Simulation summary

compound & symmetry & system & theory & remark & result & experiment \\
\hline
ordered Ge$_{0.7}$Si$_{0.3}$ & R3m & - & optB86b-vdW & - & volume 22.7 Å³ per atom & - \\
HfNb$_{2}$Mo$_{3}$N$_{6}$ & P312 & - & PBEsol+SOC & - & density of states within about 0.4 eV of the Fermi level 0.369 states/eV per atom & - \\
TiAl$_{2}$ & Cmmm & -3% (100) biaxial strain & rev-vdW-DF2 & without LO-TO splitting & highest zone-center phonon 380 cm⁻¹ & - \\
Sc$_{3}$Ru$_{2}$Pt & P4/mmm & - & PBEsol & - & volume 16.3 Å³ per atom & - \\
PtPd & P6$_{3}$/mmc & lattice parameters set to PtAu values & revTPSS & - & density of states within about 0.2 eV of the Fermi level 2.011 states/eV per atom; mean Fermi velocity 2.802 10⁵ m/s & - \\
LiNaHgF6 & P312 & - & SOGGA & - & density of states within about 0.2 eV of the Fermi level 0.895 states/eV per atom & - \\
Zr$_{2}$TiHfO$_{8}$ & C222 & lattice parameters set to Zr$_{2}$TiGeO$_{8}$ values & GW (G₀W₀@r2SCAN) & - & calculated band gap 5.14 eV & - \\
Zr$_{2}$RuIn & P4/mmm & - & PET-OMAD-S (machine-learned potential) & without LO-TO splitting & highest zone-center phonon 207 cm⁻¹ & - \\
SrCdC$_{2}$N$_{4}$ & P2/m & - & HSE06 & - & calculated band gap 3.39 eV & - \\
CaNbNO$_{2}$ & P4mm & - & PBEsol+DMFT & - & largest lasting moment of a d shell in the paramagnet 0.000 μB; largest instantaneous moment of a d shell 1.453 μB & - \\
SrAcInO$_{4}$ & I4mm & - & HLE16 & - & calculated band gap 4.03 eV & - \\
HgZn$_{3}$S$_{3}$Se & P3m1 & - & LDA & - & calculated smallest direct gap 0.738 eV & - \\
PdRh$_{2}$ & I4/mmm & - & MS2 & - & volume 13.9 Å³ per atom & - \\
Au$_{2}$Al & Fm-3m & - & PBEsol & - & phonon-limited resistivity at 300 K 5.8 μΩ cm & Au2Al (phase not stated): resistivity 13.1 μΩ cm \\
YSc$_{3}$P$_{4}$ & Pm-3m & - & r2SCAN & - & bulk modulus 98 GPa & - \\
Pb$_{3}$CdTe$_{4}$ & Pmmm & - & SevenNet-l3i5 (machine-learned potential) & - & formation energy -0.38 eV per atom & - \\
CsReCl$_{6}$ & R-3 & - & PET-OMat-S (machine-learned potential) & - & volume 31.8 Å³ per atom & - \\
Mg8SeSTe6 & Pm & - & PET-MAD-S 1.6 (machine-learned potential) & - & volume 31.2 Å³ per atom & - \\
GeO$_{2}$ & P1 & - & PBEsol & - & shear modulus (Hill average) 8.70 GPa; Young's modulus (Hill average) 23.90 GPa; Poisson's ratio (Hill average) 0.373; longitudinal speed of sound in a polycrystal 3.806 km/s; transverse speed of sound in a polycrystal 1.714 km/s & GeO2 (amorphous): Poisson's ratio 0.21, longitudinal speed of sound 3.61 km/s (290 K), transverse speed of sound 2.21 km/s (290 K); GeO2 (amorphous, vitreous): Young's modulus 43.3 GPa (298 K); GeO2 (rutile structure, P42/mnm): shear modulus 150.8 GPa (298 K, isotropic average) \\
SrTiP2O8 & C2/m & on the lattice of SrHfP2O8 & HISS & - & calculated smallest direct gap 4.980 eV & - \\
wolframite-type ScTaO$_{4}$ & P2/c & -2% uniaxial strain parallel to [010] & r2SCAN & - & lattice constant a 4.853 Å; lattice constant b 5.576 Å; lattice constant c 5.121 Å; density 6.951 g/cm³; mean distance to the nearest neighbour 1.951 Å; shortest distance from Sc to its first shell of neighbours 2.076 Å & - \\
ZrPt$_{3}$B & Pm-3m & - & HSE06 & - & lowest optical phonon at the zone centre (negative if imaginary) -103.0 cm⁻¹ & - \\
Mo3In & Pm-3n & - & SG4 & - & volume 16.2 Å³ per atom & - \\
SrMg$_{2}$Ti$_{2}$O$_{7}$ & Imm2 & under an applied pressure of 8 GPa & PET-OMat-S+D3(BJ) (machine-learned potential) & - & volume 10.6 Å³ per atom & - \\
La$_{2}$Ni$_{3}$Ge & P-6m2 & biaxially strained by +1% in the (0001) plane, cell otherwise fixed & HSE06 & - & lowest optical phonon at the zone centre (negative if imaginary) 69.48 cm⁻¹ & - \\
Zr2Ir2BiSb & P-4m2 & - & HSE06 & - & density 11.61 g/cm³; mean distance to the nearest neighbour 2.744 Å; lattice constant a 4.493 Å; lattice constant c 6.358 Å; mean distance from the Zr site to its 4 nearest neighbours 2.752 Å & - \\
Co$_{2}$RhNi$_{3}$Mg$_{6}$ & Immm & - & r2SCAN & - & lowest optical phonon at the zone centre (negative if imaginary) 83.91 cm⁻¹ & - \\
Rh$_{2}$IrAl$_{3}$ & P4/mmm & - & r2SCAN & - & density 9.992 g/cm³; mean distance to the nearest neighbour 2.580 Å; lattice constant a 2.982 Å; lattice constant c 8.953 Å; mean distance from the Ir site to its 8 nearest neighbours 2.594 Å & - \\
wurtzite ZnS & P6$_{3}$mc & +2.4% uniaxial strain parallel to [11-20] & PBEsol & - & calculated smallest direct gap 2.079 eV & unstrained ZnS (2H, P63mc): band gap 3.91 eV (2 K, gap at Gamma) \\
BaHgSe$_{2}$ & Amm2 & - & r2SCAN & - & lattice constant a 4.400 Å; lattice constant b 11.67 Å; lattice constant c 9.929 Å; density 6.458 g/cm³; mean distance to the nearest neighbour 2.739 Å; shortest distance from Se to its first shell of neighbours 2.482 Å & - \\
Pt$_{5}$Pd & Cmmm & - & HSE06 & - & density of states within about 0.2 eV of the Fermi level 1.228 states/eV per atom & - \\
AgSeO3 & P21/m & +1.5% biaxial strain in the (001) plane & PBEsol & - & lowest optical phonon at the zone centre (negative if imaginary) -96.60 cm⁻¹ & - \\